First-principles data

Task: estimate the LDA result for a sheet of PtS2 (P-3m1) (1 layer) (remark: doubtful: it includes the strain energy of another functional's geometry).
Answer: formation energy per atom -0.46 eV atom⁻¹

Q: What does r²SCAN give for Al5As4Sb (R3m) (remark: doubtful: it includes the strain energy of another functional's geometry)?
A: The formation energy per atom is -0.53 eV atom⁻¹.

Q: What does PET-MAD-S 1.6+D3(BJ) (machine-learned potential) give for Sb2S3 (Pnma)?
A: The formation energy per atom is -0.39 eV atom⁻¹.
Experiment gives it a formation enthalpy of -36 kcal/mol (298 K).

Task: estimate the PBE result for PtAgCu3 (R3m).
Answer: formation energy per atom 0.01 eV atom⁻¹